Computed values

Within RPBE, monoclinic PdVGeSi (space group No. 6) (remark: doubtful: it includes the strain energy of another functional's geometry) is found to have a formation energy of -0.26 eV per atom.
Cd4Zn2S3Se3 (space group P3m1) was studied in PBE+D3(BJ) (remark: doubtful: it includes the strain energy of another functional's geometry), where its formation energy equals -0.64 eV per atom.
Within PBE+U, rhombohedral Li₄Ni₃TeO₈ (space group No. 166) is found to have a formation energy of -1.75 eV per atom.
tetragonal K₂RuMoO₆ (potassium ruthenium molybdenum oxide) (space group No. 123) was studied in GGA-PBE, where its formation energy equals -1.64 eV per atom.
Ta2O5 (space group Pbam) was studied in DFT-LDA (remark: doubtful: it includes the strain energy of another functional's geometry), where its formation energy equals -3.04 eV per atom. As measured, Ta2O5 (β) has a formation enthalpy of -489 kcal/mol (powder, 298.15 K, combustion bomb calorimetry).
Within PET-OMat-S (machine-learned potential), orthorhombic Mg-Al compound MgAl₃ (space group No. 65) is found to have a formation energy of 0.02 eV per atom.
cubic Zn-Pt-Ag-Ga compound ZnPtAgGa (space group No. 216) was studied in GGA-PBEsol, where its formation energy equals -0.16 eV per atom.
rhombohedral CoZrO₃ (cobalt zirconium oxide) (space group No. 161) was studied in GGA-PBE, where its formation energy equals -2.25 eV per atom.
Within GGA-PBE, ZnSiO3 (space group Imm2) (remark: doubtful: it includes the strain energy of another functional's geometry) is found to have a formation energy of -2.06 eV per atom. In the lab, ZnSiO3 (orthorhombic, Pbca) shows a formation enthalpy of -2.554 eV/atom.
Within rSCAN, SnGe2Sb2S6 (space group R3m) (remark: doubtful: it includes the strain energy of another functional's geometry) is found to have a formation energy of -0.21 eV per atom.
Within TPSS, tetragonal LaLuAl₂O₆ (lanthanum lutetium aluminum oxide) (space group No. 121) (remark: doubtful: it includes the strain energy of another functional's geometry) is found to have a formation energy of -3.41 eV per atom.
rhombohedral Zn₂SnGeO₆ (space group No. 146) was studied in DFT-LDA (remark: doubtful: it includes the strain energy of another functional's geometry), where its formation energy equals -1.86 eV per atom.
tetragonal Sc₃V₃Tl₂C₂ (scandium vanadium thallium carbide) (space group No. 115) was studied in GGA-PBE, where its formation energy equals -0.28 eV per atom.
Within rev-vdW-DF2, tetragonal ZnPbO₂ (zinc lead oxide) (space group No. 99) is found to have a formation energy of -1.18 eV per atom.
Within PET-MAD-S 1.6 (machine-learned potential), trigonal Hg₃SSeTe (space group No. 156) is found to have a formation energy of -0.20 eV per atom.
monoclinic Ta₂NbWS₈ (tantalum niobium tungsten sulfide) (space group No. 10) was studied in PW91, where its formation energy equals -0.87 eV per atom.